With PBEsol+SOC, we obtain for a film, in (100) orientation, of Pt4In intermetallic (t_film ≈ 9 Å, surface ∥ parent {310}_cubic) a density of states within about 0.2 eV of the Fermi level of 0.910 states/eV per atom. With r2SCAN+rVV10, we obtain for a Co atom occupying a Fe lattice site (13-fold site) in Fe2Si (diiron silicide) (#189) (1 of 18 replaced) (remark: doubtful: it includes the strain energy of another functional's geometry) a substitution energy of 0.17 eV. Calculations on Sn substituting for Sb (next to 1 Al and 3 Ga) in Ga5Al3As6Sb2 (Pm) (1 in 4) with DFT-r2SCAN (remark: doubtful) yield a substitution energy of 0.95 eV. With rev-vdW-DF2, we obtain for a 2D form of Ge2BiSb3Te8 (#6) (1 ML) (remark: doubtful) an electron affinity of 4.98 eV. Calculations on scandium aluminum germanide (ScAlGe) (#129) with DFT-HSE06 yield a theoretical band gap of 0.00 eV. Calculations on Pb4SSeTe2 (C2/m) with PET-MAD-S 1.6 (machine-learned potential) (remark: without LO-TO splitting) yield a highest zone-center phonon frequency of 160 cm-1. With SevenNet-0 (machine-learned potential), we obtain for Pb2SeO4F2 (#15) a bulk modulus of 47 GPa. Calculations on the (10-11) face of Ta6V7 intermetallic (#166) (12.8 Å thick film) with DFT-r2SCAN yield a theoretical band gap of 0.00 eV. With DFT-r2SCAN, we obtain for a neutral C self-interstitial in hafnium niobium carbide (Hf6NbC7) (#166) (periodic cell with 42 atoms) a largest shift of a host atom of 0.610 Å. Calculations on titanium ruthenium germanide (Ti4Ru5Ge) (#123) with DFT-PBEsol yield a formation energy of -0.69 eV/atom. With DFT-PBEsol, we obtain for the (10-10) face of magnesium iridium antimonide (Mg2Ir3Sb) (#164) (11.5 Å thick film) a density of states within about 0.2 eV of the Fermi level of 0.382 states/eV per atom. With DFT (LDA), we obtain for the (110) surface of Ti2Ru3Al (P4/mmm) (8.6 Å film) (remark: doubtful: it includes the strain energy of another functional's geometry) a surface energy of 2.86 J/m2.